DFT results

1. fluorine substituting for oxygen in amorphous InGaZnO$_{4}$ with a low density of 5.24 g/cm³, O site, originally CN = 3 with r(O–Ga) = 1.80, 1.87 Å and r(O–Zn) = 1.95 Å: r2SCAN meta-GGA (remark: a learned potential made the glass; not checked against measurements; one site in one model; may include the glass's own relaxation) Fermi level, counted upwards from the conduction band minimum, at which the ion takes two electrons and parts into a neutral O vacancy and a distant ion (charge +1) 0.45 eV
2. substitutional F on the O site in amorphous In-Ga-O (In:Ga = 1:5), at an O site with original bond lengths of 1.91, 2.06 and 2.07 Å (Ga–O) and 2.33 Å (In–O): HISS (remark: a learned potential made the glass; not checked against measurements; one site in one model) Fermi level, counted upwards from the conduction band minimum, at which the ion takes two electrons and parts into a neutral O vacancy and a distant ion (charge +1) 0.25 eV
3. chlorine incorporated in place of oxygen in the amorphous Ga$_{2}$O$_{3}$ network, at an O site with original Ga–O bond lengths of 1.86, 1.94, 2.05 and 2.08 Å: HISS (remark: a learned potential made the glass; not checked against measurements; one site in one model; includes a lasting rearrangement of the glass; a lower form of another sort isn't counted) Fermi level, counted upwards from the conduction band minimum, at which the ion takes two electrons and parts into a neutral O vacancy and a distant ion (charge +1) -0.82 eV
4. F on O's site in amorphous In-Ga-Zn oxide (In:Ga:Zn = 2:1:3), at an O site originally bonded to Zn at 1.85 Å, Zn at 2.10 Å, In at 2.15 Å: HSE06 hybrid DFT (remark: a learned potential made the glass; not checked against measurements; one site in one model) Fermi level, counted upwards from the conduction band minimum, at which the ion takes two electrons and parts into a neutral O vacancy and a distant ion (charge +1) 0.77 eV
5. F on O's site in amorphous In-Ga-Zn oxide (In:Ga:Zn = 1:2:1), at an O site originally bonded to Zn at 1.87 Å, Zn at 1.91 Å, In at 1.99 Å: HSE06 (relaxed in HSE06) (remark: a learned potential made the glass; not checked against measurements; one site in one model) Fermi level, counted upwards from the conduction band minimum, at which the ion takes two electrons and parts into a neutral O vacancy and a distant ion (charge +1) 0.05 eV
6. F on O's site in amorphous In-Ga-Zn oxide (In:Ga:Zn = 3:1:1), at an O site originally bonded to In at 2.10 Å, In at 2.18 Å, In at 2.23 Å, In at 2.40 Å: HSE06 (relaxed in HSE06) (remark: a learned potential made the glass; not checked against measurements; one site in one model; includes a lasting rearrangement of the glass) Fermi level, counted upwards from the conduction band minimum, at which the ion takes two electrons and parts into a neutral O vacancy and a distant ion (charge +1) 0.89 eV
7. Cl_O in amorphous In-Ga-Zn-O (In:Ga:Zn = 1:3:2), averaged across sites: r2SCAN meta-GGA (remark: a learned potential made the glass; not checked against measurements) Fermi level, counted upwards from the conduction band minimum, at which the ion takes two electrons and parts into a neutral O vacancy and a distant ion (charge +1) 0.24 eV
8. F_O in amorphous In-Ga-Zn-O (In:Ga:Zn = 10:1:1), averaged across sites: r2SCAN meta-GGA (remark: a learned potential made the glass; not checked against measurements; the sites that gave a value needn't be typical; some of the neutral vacancies are shallow in r2SCAN, and may ionise in a larger cell) Fermi level, counted upwards from the conduction band minimum, at which the ion takes two electrons and parts into a neutral O vacancy and a distant ion (charge +1) 0.99 eV
9. F_O in amorphous In-Ga-Zn-O (In:Ga:Zn = 4:2:3), on a threefold-coordinated O site with In neighbors at 2.07, 2.10 and 2.17 Å in the pristine host: HISS (remark: a learned potential made the glass; not checked against measurements; one site in one model) Fermi level, counted upwards from the conduction band minimum, at which the ion takes two electrons and parts into a neutral O vacancy and a distant ion (charge +1) 0.40 eV
10. F on O's site in amorphous Ga-Zn oxide (Ga:Zn = 5:1), at an O site originally bonded to Ga at 1.80 Å, Ga at 1.83 Å, Zn at 2.03 Å: HSE06 hybrid DFT (remark: a learned potential made the glass; not checked against measurements; one site in one model) Fermi level, counted upwards from the conduction band minimum, at which the ion takes two electrons and parts into a neutral O vacancy and a distant ion (charge +1) -0.20 eV
11. substitutional F on the O site in amorphous In-Ga-O (In:Ga = 1:2), at an O site with original Ga–O bond lengths of 1.88, 1.94, 2.03 and 2.07 Å: DD-PBE0 (remark: a learned potential made the glass; not checked against measurements; one site in one model) Fermi level, counted upwards from the conduction band minimum, at which the ion takes two electrons and parts into a neutral O vacancy and a distant ion (charge +1) -0.06 eV
12. F_O in amorphous In-Ga-Zn-O (In:Ga:Zn = 1:1:2), O site, originally CN = 3 with r(O–Ga) = 1.79, 1.85 Å and r(O–Zn) = 1.94 Å: r2SCAN meta-GGA (remark: a learned potential made the glass; not checked against measurements; one site in one model; it settled at another place or with other bonds) Fermi level, counted upwards from the conduction band minimum, at which the ion takes two electrons and parts into a neutral O vacancy and a distant ion (charge +1) 0.33 eV
13. Cl_O in amorphous In-Ga-Zn-O (In:Ga:Zn = 5:1:6), averaged across sites: DD-PBE0 (remark: a learned potential made the glass; not checked against measurements; some of the neutral vacancies are shallow in r2SCAN, and may ionise in a larger cell) Fermi level, counted upwards from the conduction band minimum, at which the ion takes two electrons and parts into a neutral O vacancy and a distant ion (charge +1) 0.30 eV
14. Cl on O's site in amorphous In-Ga-Zn oxide (In:Ga:Zn = 2:1:2), at an O site originally bonded to Ga at 1.94 Å, Zn at 1.98 Å, Zn at 1.99 Å, In at 2.22 Å: HISS (remark: a learned potential made the glass; not checked against measurements; one site in one model) Fermi level, counted upwards from the conduction band minimum, at which the ion takes two electrons and parts into a neutral O vacancy and a distant ion (charge +1) 0.69 eV
15. substitutional F on the O site in amorphous In-Zn-O (In:Zn = 5:1), on a threefold-coordinated O site with In neighbors at 2.06, 2.13 and 2.24 Å in the pristine host: HISS (remark: a learned potential made the glass; not checked against measurements; one site in one model) Fermi level, counted upwards from the conduction band minimum, at which the ion takes two electrons and parts into a neutral O vacancy and a distant ion (charge +1) 0.59 eV
16. Cl_O in amorphous In-Ga-Zn-O (In:Ga:Zn = 1:4:1), O site originally coordinated by Ga (1.82 Å), Zn (1.96 Å) and In (2.08 Å): DD-PBE0 (remark: a learned potential made the glass; not checked against measurements; one site in one model) Fermi level, counted upwards from the conduction band minimum, at which the ion takes two electrons and parts into a neutral O vacancy and a distant ion (charge +1) -0.27 eV